Computed values

When one more CH3 adsorbate on a Ru(0001) slab preloaded with 5.9 CH3 per nm² (1.02 nm² surface supercell) is calculated with rev-vdW-DF2, the net Bader charge on the adsorbate is -0.30 e, the work function change on adsorption is 0.24 eV and the highest harmonic wavenumber of the adsorbate is 3009 cm-1.
We ran r²SCAN on an O atom (bonded to 2 In and 1 Ga; 3.88 Å from the defect) at an O vacancy with one H 4.3 Å away (charge +1; as H on metal; the missing O was bonded to 2 In and 1 Ga; the metals nearest to the vacant site are Ga at 1.9 Å, In at 2.4 Å, In at 2.9 Å, Zn at 3.3 Å and Zn at 4.0 Å) in low-density a-InGaZnO4 (ρ = 4.75 g/cm³) (remark: not checked against measurements; a learned potential made the glass; without the cell's charged background, about 0.2 eV higher per unit of positive charge; with the core hole its sign may differ) and found that its initial-state O 1s binding-energy shift (relative to its element's mean in the defect-free film) is 0.14 eV and its initial-state O 1s binding-energy shift (relative to the same atom without the defect) is 0.12 eV.
When an O atom (bonded to 1 Ga and 2 Zn at 1.81 to 1.94 Å) in amorphous gallium zinc oxide with an atomic Ga:Zn ratio of 2:1 (non-defective cell, melt-quench realization 6) is calculated with HSE06 on r2SCAN geometries (remark: such values missed their lab check; a learned potential made the glass), the quadrupole coupling C_Q of ¹⁷O is 4.31 MHz.
We ran PBEsol ΔSCF on r2SCAN geometries on a Ti atom (bonded to 5 N at 2.04 to 2.14 Å; 2.2 Å from the defect's centre; 2.3 Å into the electrode from the electrode's outer plane that the polarization points towards) at an N vacancy (3.5 Å into the electrode from the electrode's outer plane that the polarization points towards) in a stack of TiN(111)/o-Hf0.5Zr0.5O2/TiN(111) heterostructure with extra O at an areal density of 5.6 nm⁻² (remark: atoms' shifts narrowly missed their lab check; one small model of the interface; the oxide has a head-to-head domain wall) and found that its core-level Ti 2p3/2 binding energy (from the Fermi level, calibrated to one measured line) is 455.31 eV, its core-level Ti 2p binding-energy shift (relative to the mean line inside the electrode without the defect) is -0.29 eV, its initial-state part of the Ti 2p shift (relative to the mean line inside the electrode without the defect) is -0.33 eV and its final-state (screening) part of the Ti 2p shift (relative to the mean line inside the electrode without the defect) is 0.04 eV.
When one In atom on free-standing pristine monolayer WSe2 in the 1H phase, under 4% biaxial tension is calculated with RPBE on r2SCAN+rVV10 geometries (remark: the same calculation in r2SCAN+rVV10 missed its lab check), the binding energy (at its deepest site, against the free atom, positive if bound) is 0.64 eV and the energy relative to the free atom (at the transition state for passing through) is 3.45 eV.
We ran r²SCAN on Sn-doped antipolar orthorhombic Pbca Hf0.5Zr0.5O2 with 6.25% of the cation sites occupied by Sn (epitaxial constraint: polar phase (111), biaxial strain -2%, orientation of lowest energy for this phase, 1 SQS, Hf15Zr15Sn2O64) (remark: not checked against measurements) and found that its energy relative to the polar Pca21 film is -20.8 meV per formula unit.
When the gas-phase dissociative electron attachment e⁻ + AsCl2(hmds) → AsCl(hmds) + Cl⁻ (hmds: bis(trimethylsilyl)amido) is calculated with r2SCAN-D4//ωB97X-D3(BJ) (remark: not checked against measurements), the thermochemical threshold energy at 0 K is -0.36 eV.
We ran transition-state theory on r2SCAN+rVV10 on the reaction GeH3Cl(g) → GeH3* + Cl* (dissociative adsorption) at two neighbouring rebonded atoms at a step's foot (bare Si and bare Si) on otherwise hydrogen-covered silicon (001)-(2×1) surface with SB steps in the rebonded configuration (surface cell area 4.73 nm²) (remark: this method missed its lab check on barriers; a lower path may exist) and found that its log10 of the rate of crossing the barrier in s⁻¹ (from the gas at 1 Torr, per free site, 400 °C) is 3.6, its log10 of the rate of crossing the barrier in s⁻¹ (from the gas at 1 Torr, per free site, 600 °C) is 3.3, its log10 of the rate of crossing the barrier in s⁻¹ (from the gas at 1 Torr, per free site, 800 °C) is 3.2, its log10 of the rate of crossing the barrier in s⁻¹ (from the gas at 1 Torr, per free site, 1000 °C) is 3.1, its log10 of the rate constant of crossing the barrier in s⁻¹ (from the adsorbed state, 400 °C) is 11.5 and its log10 of the rate constant of crossing the barrier in s⁻¹ (from the adsorbed state, 600 °C) is 11.7.
When an O atom (of a hydroxyl; neighbours In at 2.15 Å (which has 6 O), In at 2.25 Å (6 O), In at 2.27 Å (6 O); H at 0.992 Å; 0.99 Å from the defect) at interstitial H (charge +1; as a hydroxyl; nearest metals In at 2.6 Å, In at 2.6 Å, In at 2.6 Å, In at 2.7 Å and In at 2.8 Å) in amorphous In2O3 (1 eV broadening, energy scale calibrated to ZnO's measured peak) is calculated with r2SCAN with half a core hole (remark: such values missed their lab check; a learned potential made the glass), the onset of the O K-edge absorption (where the cross-section reaches 0.25 Mb) is 533.50 eV, the centroid of the O K-edge absorption (over 528 to 548 eV) is 540.01 eV, the peak energy of the O K-edge absorption (1st of 3 peaks) is 535.0 eV, the peak energy of the O K-edge absorption (2nd of 3 peaks) is 539.1 eV and the peak energy of the O K-edge absorption (3rd of 3 peaks) is 541.1 eV.
We ran HSE06 on a Cu-for-Al substitution in rhombohedral perovskite LaAlO3 (total magnetic moment 1 μB for q = +1 and 2 μB for q = 0) and found that its transition level above valence band (+1/0) is 0.18 eV and its transition level below conduction band (+1/0) is 5.29 eV.
We ran r2SCAN+rVV10 on rock-salt Al0.67Sc0.33N co-doped with 8.33 at.% Ca and 8.33 at.% Ti (cation basis) (σ = 0, single SQS configuration, Al24Sc16Ti4Ca4N48) and found that its volume per cation site is 19.98 Å³.
We ran r²SCAN on a pair made of a Sc-for-Ga substitution and a Si-for-Ga substitution in GaN (charge +1, C1 symmetry, local vibrational mode: the highest of 7, mainly a stretch of N-Si) and found that its isotope shift of the harmonic wavenumber (³⁰Si in place of ²⁸Si at the defect's Si) is -5.1 cm-1 and its isotope shift of the harmonic wavenumber (¹⁵N in place of ¹⁴N at an N 1.75 Å from the defect's Si) is -17.5 cm-1.